According to DFT-r2SCAN, ordered Na0.5Li0.5BO2 [R3] has a mean atomic volume of 9.8 A^3/atom.